{"formula": "AlB3N2P2", "sg": "Imm2", "xc": "PBE+D3(BJ)", "remark": "doubtful", "harmonic mean of the directional hole effective masses [mₑ]": 0.456}
{"formula": "K3SbTe4", "sg": "R3c", "case": "ε_[11-20] = -2.4%, uniaxial", "xc": "PW91", "harmonic mean of the directional hole effective masses [mₑ]": 0.938}
{"formula": "CdMgTe2", "sg": "P3m1", "case": "-0.8% biaxial strain in the (0001) plane", "xc": "DFT (PBEsol)", "harmonic mean of the directional hole effective masses [mₑ]": 0.285, "strain energy E_s [meV/atom]": 0.999, "mean in-plane stress (negative in compression) [GPa]": -0.540}
{"formula": "Be2InN2Cl", "sg": "P-6m2", "case": "with the lattice vectors of Be2YN2Cl", "xc": "RPBE", "remark": "doubtful", "harmonic mean of the directional hole effective masses [mₑ]": 0.944}
{"formula": "3R-gallium(II) selenide", "case": "(0001)-plane biaxial strain: -1%", "xc": "r²SCAN+D3(BJ)", "harmonic mean of the directional hole effective masses [mₑ]": 0.334, "strain energy E_s [meV/atom]": 2.115, "mean in-plane stress (negative in compression) [GPa]": -1.321, "experiment": "GaSe (phase not stated): hole mass = 0.5 m_e (density-of-states, approximate value, p-type, Hall constant)"}
{"formula": "K3NaTe2O6", "sg": "P-3", "case": "-2.4% biaxial strain in the (0001) plane", "xc": "PBE+D3(BJ)", "harmonic mean of the directional hole effective masses [mₑ]": 2.011}
{"formula": "monoclinic cadmium orthotellurate", "xc": "DFT (PBEsol)", "remark": "doubtful", "harmonic mean of the directional hole effective masses [mₑ]": 1.634}
{"formula": "Pb4SSeTe2", "sg": "Pmm2", "case": "(010)-plane biaxial strain: -1.6%", "xc": "DFT (PBE)", "remark": "doubtful", "harmonic mean of the directional hole effective masses [mₑ]": 0.112}